wurtzite GaN in P63mc, #186, interstitial Ir atom, charge +2, spin 1/2, about Cs symmetry, nucleus: Ir with 3 N at 1.74 to 2.18 Å and 4 Ga at 2.33 to 2.73 Å, part of the defect and with the most spin by r²SCAN on HSE06 geometries (remark: transition-metal guests' couplings missed their lab check; this charge is never the stable one; the orbital term is left out, and may be large; the isotropic part lacks core polarization; in a test radical the isotropic part was over 25% off the all-electron value) -> anisotropic ¹⁹³Ir hyperfine constant b (A∥ = a + 2b) -16.1 MHz
4H-SiC in P63mc, #186, interstitial Ir atom, 4H polytype, charge 0, spin 1/2, about C1 symmetry, nucleus: Ir with 3 C at 1.93 to 2.15 Å and 5 Si at 2.14 to 2.60 Å, part of the defect, 1.93 Å from the atom with the most spin by r²SCAN on HSE06 geometries (remark: transition-metal guests' couplings missed their lab check; the orbital term is left out, and may be large; the isotropic part lacks core polarization; in a test radical the isotropic part was over 25% off the all-electron value) -> anisotropic ¹⁹³Ir hyperfine constant b (A∥ = a + 2b) -9.49 MHz